Q: What does binary-encounter-Bethe (BEB) theory on G0W0 levels//ωB97X-D3(BJ) give for gaseous AlMe(NH2) (name: amido(methyl)aluminium) (remark: not checked against measurements)?
A: The total electron impact ionisation cross-section at 50 eV is 9.53 Å², the total electron impact ionisation cross-section at 70 eV is 9.71 Å², the total electron impact ionisation cross-section at 100 eV is 9.17 Å², the total electron impact ionisation cross-section at 200 eV is 6.98 Å², the total electron impact ionisation cross-section at 500 eV is 3.97 Å² and the total electron impact ionisation cross-section at 1000 eV is 2.38 Å².

Task: estimate the r2SCAN+rVV10 result for the reaction BCl3(g) → BCl2* + Cl* (dissociative adsorption; BCl2 goes to the Ge atom and Cl to the Sn atom) at neighbouring atoms of two dimers in one row (bare Ge and bare Sn) on otherwise H-covered Ge(001)-2×1 (2.56 nm² cell) (remark: not checked against measurements).
Answer: reaction energy with the separated reactants as the zero of energy, to the product -1.64 eV

Q: What does r2SCAN on r2SCAN+rVV10 geometries give for a C atom (bonded to 2 H and O, and to Si of the surface) of intact adsorbed HCHO on bare C54-phase TiSi2(001) (coverage 0.64 per nm²) (remark: the thin slab distorts; the surface is metastable, as it has a lower form)?
A: The Bader effective charge of carbon in the ground state is -0.17 e, the q_Bader(C) with the core hole (hole charge included) is -0.81 e and the gain in QTAIM electron population of the adsorbate due to the core hole (exaggerates the charge transfer) is 0.48.

Task: estimate the HSE06 result for oxygen interstitial near the heterointerface of an amorphous HfO2 film on amorphous In2O3 (1.4 Å into the amorphous In2O3 from interface 1, bonded to 2 In + 1 O at charge +2, bonded to 4 In at charge -2, Fermi level at the VBM of amorphous In2O3, against O2 molecules) (remark: one site in one model; not converged with the cell's size; not checked against measurements).
Answer: formation energy, charge state -1 3.13 eV and formation energy, charge state -2 4.27 eV

Task: estimate the r2SCAN on HSE06 geometries result for the Ga-C pair (Ga_Al–C_Al) in alpha-alumina (No. 167) (charge +3, spin 1, about C1 symmetry, nucleus: Ga with 5 O at 1.84 to 2.11 Å, part of the defect, 3.36 Å from the atom with the most spin).
Answer: ⁶⁹Ga quadrupole coupling constant 27.2 MHz and atomic spin population (Voronoi partitioning) 0.000 electrons

Q: What does r2SCAN give for the Ti-Lu pair (Ti_Hf–Lu_Hf) in monoclinic hafnium oxide (charge -1) (remark: such values missed their lab check)?
A: The initial-state ΔEB(O 1s) w.r.t. perfect crystal (one atom at r = 3.0 Å from defect center, higher-valued of 2 site types at this r) is -0.30 eV, the initial-state O 1s BE shift vs. pristine bulk (one atom, 3.1 Å from defect center) is -0.46 eV, the initial-state O 1s BE shift vs. pristine bulk (one atom, 3.2 Å from defect center) is -0.17 eV, the initial-state O 1s BE shift vs. pristine bulk (one atom, 3.6 Å from defect center) is -0.17 eV, the initial-state O 1s BE shift vs. pristine bulk (one atom, 3.8 Å from defect center) is -0.36 eV and the initial-state O 1s core-level binding-energy shift relative to the perfect crystal (single atom 4.1 Å from the defect center, lower value of the 2 inequivalent sites at that distance) is -0.40 eV.

Q: What does PBEsol ΔSCF on r2SCAN+rVV10 geometries give for a C atom (bonded to 3 C, and to W of the surface) of intact adsorbed Pt(MeCp)Me3 on clean W(110) (coverage 0.88 per nm²) (remark: its lab check passed, but had no case like this; partly dissociated, with a bond stretched by over 18%; at best metastable, as a reacted form is lower)?
A: The BE(C 1s) relative to the Fermi edge with single-line experimental calibration is 284.76 eV.

Q: What does PBEsol give for the band of the O-H stretch of OH bonded to Al (one mode per cell) at the reacting site after the step O-H* + HfCl4 → O-HfCl3* + HCl on AlN(10-10) passivated with one OH group on every outermost Al and one H atom on every outermost N (0.9 nm² cell) (remark: not checked against measurements; the product may have lower forms; rough, from few k-points)?
A: The IR intensity per cell summed over both in-plane directions is 70 km/mol.

Task: estimate the PBEsol on rescaled r2SCAN geometries result for the C-C pair (C off-centre on a vacant Ni site) in NiSi (Pnma) (MnP type structure, 96-site supercell) (remark: not checked against measurements; may include binding to the vacancy beside C; the two sharing one site, which wasn't tried, may be lower; the interaction reaches far, so further shells and periodic images may matter).
Answer: maximum binding energy among the configurations examined (attraction positive) 1.348 eV

Q: What does rev-vdW-DF2 give for the surface reaction MoOCl3_ads → MoOCl2_ads + Cl_ads on Mo(110) with 8.0 × 10¹⁴ cm⁻² of preadsorbed Cl (1.12 nm² cell) (remark: the barrier may be too high, as the path starts above the reactants' lowest state)?
A: The dTS(Mo-Cl), breaking bond is 2.81 Å, the magnitude of the imaginary frequency at the transition state in the rigid-slab approximation is 102 cm^-1, the Q_ads^TS (Bader, net) is -0.82 e and the zero-point energy contribution to the forward activation barrier is -0.03 eV.

Q: What does HSE06 give for Co incorporated on the Ti sublattice in tetragonal strontium titanate (charge -1, spin 2, about C1 symmetry, nucleus: Ti with 6 O at 1.87 to 2.06 Å, 3.88 Å from the atom with the most spin) (remark: the ground state is unsure; some of the distortion may be the host's own)?
A: The atomic spin population (Voronoi partitioning) is 0.012 electrons, the s-orbital spin population in the atom's PAW sphere is 0.002 electrons, the site-projected net spin of p character (PAW sphere) is 0.003 electrons and the d-projected spin magnetization within the atom's PAW sphere is 0.011 electrons.

Q: What does r2SCAN give for tetragonal vanadium trialuminide (No. 139) (D022 structure, in shear on (001) along [110], other stresses relaxed) (remark: run without spin, though a magnetic state lies lower at the highest stress; past the first instability in r2SCAN)?
A: The minimum phonon frequency over q-points commensurate with a small supercell at a shear strain of 21% (excluding acoustic modes at Γ, imaginary given as negative) is -1.94 THz.

Task: estimate the RPBE on r2SCAN+rVV10 geometries result for a shorted capacitor of wurtzite Al0.67Sc0.33N (0001) on Pt(111) and under Ti(0001) (8 cation planes thick, ordered alloy with zigzag chains of the rarer cation, fcc Pt and hcp Ti strained to fit the film, single domain) (remark: not checked against measurements; an electrode reconstructed; an interface reacted; such voltages were far off in lab checks, mostly with the wrong sign).
Answer: built-in potential Vbi (n-type Schottky barrier at the top electrode minus that at the bottom, at D = 0) -0.79 V

Q: What does PBEsol give for the band of the antisymmetric N-C stretch of CH3 bonded to N (mixed with the rock of CH3 bonded to N; one mode per cell) at the reacting site after the step SiMe3(NMe2) → SiMe3* + NMe2* on bare Cu(100) (1.0 nm² cell) (remark: not checked against measurements; the product may have lower forms)?
A: The IR intensity per cell from the dynamic dipole normal to the surface is 0.0 km/mol.

Task: estimate the HSE06 result for the vacancy-N pair (V_O–N_O) in bixbyite indium oxide (No. 206) (net spin 0 μB at charge +3 and 1 μB at charge +2, in a metastable form at charge +2) (remark: one charge is never the lowest (negative U); the pair isn't bound at some charges; depends on the cell's size; from an extrapolated curve; such barriers missed their lab check, and real ones can be far lower).
Answer: electron capture barrier Eb (classical, CCD, initial charge state q = +3) 0.00 eV and Marcus electron-capture barrier, q = +3 0.00 eV

Q: What does G0W0@ωB97X-D3(BJ)//ωB97X-D3(BJ) give for gaseous GeMe2(SiH3) (name: dimethyl(silyl)germanium) (remark: not checked against measurements)?
A: The IE of occupied level 7, numbered from the top with degenerate levels merged is 14.4 eV, the IE of occupied level 8, numbered from the top with degenerate levels merged is 15.3 eV, the IE of occupied level 9, numbered from the top with degenerate levels merged is 15.8 eV, the IE of occupied level 10, numbered from the top with degenerate levels merged is 18.1 eV, the IE of occupied level 11, numbered from the top with degenerate levels merged is 22.1 eV and the IE of occupied level 12, numbered from the top with degenerate levels merged is 22.7 eV.

Q: What does r2SCAN+rVV10 give for a shorted capacitor of polar (Pca21) Hf0.5Zr0.5O2 (111) between Ru(0001) electrodes (6 cation planes thick, ordered alloy, hcp Ru strained to fit the film, single domain, polarization counted from cubic fluorite, with Ga in place of all the outermost cations and 1/2 O removed for each outermost cation at its top interface, at the bottom electrode) (remark: this method missed its lab check; an interface reacted; includes any change in the interface's bonding)?
A: The ferroelectric modulation of the electron barrier height (polarisation away from minus towards the electrode) is -0.17 eV and the effective screening length is -0.022 Å.

Task: estimate the rev-vdW-DF2//r2SCAN+rVV10 result for the etch reaction MnCl2(s) + 2 CH3CN(g) → MnCl2(CH3CN)2(g) of MnCl2 bulk (R-3m) (remark: only r2SCAN+rVV10 has a lab check's verdict).
Answer: total reaction energy per atom removed 0.45 eV

Task: estimate the r2SCAN+rVV10 result for a free-standing (001) slab of monoclinic (P21/c) ZrO2 with 6 cation layers (2×1 cell, bare, doped with 1 Sn for Zr per 54 Å² cell, dopants in the second cation layer) (remark: not checked against measurements; the k-mesh can miss a band edge).
Answer: IP (surface near the dopants) 8.06 eV, IE (face away from the dopants) 7.93 eV, electron affinity of the surface near the dopants 4.03 eV, electron affinity Eea of the film face away from the dopants 3.90 eV and computed band-gap energy (counting any surface states) 4.03 eV

Task: estimate the rev-vdW-DF2 result for CN on N-precovered Ir(111) (5.8 N/nm²) (1.03 nm² cell).
Answer: net adsorbate charge (Bader partitioning of the electron density) -0.40 e, adsorbate-induced work function change 0.88 eV and highest harmonic vibrational frequency of the adsorbate 2103 cm^-1

Task: estimate the HSE06 on r2SCAN+rVV10 geometries result for scandium- and chlorine-doped TiO2 of the α-PbO2 type (1 Sc in place of titanium and 1 Cl in place of oxygen in 16 formula units) (lowest arrangement found, stress-free, space group P1) (remark: not checked against measurements; the α-PbO2-type cell's phonons weren't tested).
Answer: computed band-gap energy 4.14 eV

Task: estimate the r2SCAN+rVV10 result for an isolated Ga atom on Ru(0001) precovered with 1 ML of fcc-site H (remark: this method missed its lab check on barriers).
Answer: adatom migration barrier for hopping in the most favorable direction 0.092 eV

Task: estimate the LAK ΔSCF on r2SCAN geometries result for an In atom (neighbours O at 2.02, 2.05, 2.06, 2.22 and 2.30 Å; nearest metal Zn at 2.84 Å; 3.43 Å from the defect) at an O vacancy (charge +2; the missing O was bonded to 2 In and 2 Zn; nearest metals In at 2.2 Å, Zn at 2.5 Å, Zn at 2.5 Å, Zn at 2.9 Å and Zn at 3.2 Å) in amorphous In-Ga-Zn-O (In:Ga:Zn = 5:1:6) (remark: not checked against measurements; a learned potential made the glass; includes a lasting rearrangement of the glass; without the cell's charged background, about 0.2 eV higher per unit of positive charge).
Answer: indium 3d core-level binding energy minus its mean value in the film without defects 0.20 eV

Q: What does HSE06 ΔSCF on r2SCAN geometries give for a Zn atom (neighbours O at 1.93, 1.97, 2.02 and 2.09 Å; nearest metal Zn at 2.65 Å) in amorphous In-Zn oxide (In:Zn = 1:2) (defect-free, quenched sample 3) (remark: not checked against measurements; a learned potential made the glass)?
A: The zinc 2p core-level binding energy minus its mean value in the film without defects is 0.16 eV.

Q: What does binary-encounter-Bethe (BEB) theory on G0W0 levels//ωB97X-D3(BJ) give for gaseous Ni(CO)(PH3) (name: carbonyl(phosphine)nickel) (remark: not checked against measurements)?
A: The total electron impact ionisation cross-section at 8 eV is 0.382 Å², the total electron impact ionisation cross-section at 10 eV is 1.11 Å², the total electron impact ionisation cross-section at 12 eV is 1.78 Å², the total electron impact ionisation cross-section at 15 eV is 2.94 Å², the total electron impact ionisation cross-section at 20 eV is 5.55 Å² and the total electron impact ionisation cross-section at 30 eV is 9.28 Å².

Task: estimate the r2SCAN-D4/SMD//B3LYP-D4 result for the aqueous scission of the Si-C bond in Si(OH)2F-CH2SiH3, modelling SiC or SiCO, by a pair of HF molecules (3 further explicit waters, etchant at 1 mol/L, its parts already together, associative path) (remark: this method missed its lab check).
Answer: relative free energy of the product complex (PC) at 25 °C, with the sum of the isolated reactants set to zero -84.8 kJ mol⁻¹

Q: What does r2SCAN-D4//ωB97X-D3(BJ) give for the gas-phase oxidative addition Ir(acac)(CO) + GeH4 → IrH(GeH3)(acac)(CO) (acac: acetylacetonate) (remark: the same calculation in ωB97M-V missed its lab check on transition metals' reaction enthalpies)?
A: The ΔH_rxn at 298 K is -243.9 kJ mol⁻¹.

Q: What does harmonic transition-state theory on rev-vdW-DF2 give for the reaction dmbd* → CH3C(CH)C(CH2)CH3* + H* on Al/Ru-terminated RuAl(110) (dmbd: 2,3-dimethylbutadiene) (remark: this method missed its lab check on barriers)?
A: The log10(k1/s⁻¹), forward step, T = 200 °C is 9.9, the log10(k1/s⁻¹), forward step, T = 300 °C is 10.5, the log10(k1/s⁻¹), forward step, T = 400 °C is 10.9, the log10(k_rev/s⁻¹) at 300 °C, per site at unit coverages is 8.5 and the reactive sticking coefficient at 300 °C (log10) is 0.0.

Q: What does r2SCAN on HSE06 geometries give for Ti incorporated on the B sublattice in c-boron nitride (charge -1, spin 1, about Td symmetry, nucleus: N with 4 B at 1.56 to 1.59 Å, 3.0 Å from the atom with the most spin, mean of 12 alike) (remark: the sign means little, as η is near 1)?
A: The e²Qq/h (¹⁴N) is 0.24 MHz.

Q: What does HSE06+rVV10 on r2SCAN+rVV10 geometries give for Re adatom on freestanding h-BN (monolayer) with a four-atom pore, made by removing one N and its three neighbours, with each of the 6 rim atoms capped by a single H (remark: not checked against measurements; a trap on the path costs more to leave; assumes that the spin changes freely)?
A: The Eb for penetration through the sheet, from the landing site is 1.65 eV.

Q: What does HSE06 ΔSCF on r2SCAN+rVV10 geometries give for a C atom (bonded to 3 H and C; one of 2 alike) of intact adsorbed acetylacetone (enol) on clean InP(110) (coverage 0.68 per nm²) (remark: not checked against measurements)?
A: The C 1s core-level shift relative to C bonded to 3 H and C in gas-phase Hacac, averaged over 2 such atoms is -0.60 eV.

Q: What does PBEsol give for Cr incorporated on the In sublattice in zinc-blende indium arsenide (No. 216) (charge +1, 2 unpaired electrons) (remark: the host's gap nearly or wholly closes in this functional; sensitive to a small gap between the defect's levels)?
A: The Cr self-force constant (same in all directions) is 10.6 eV/Å².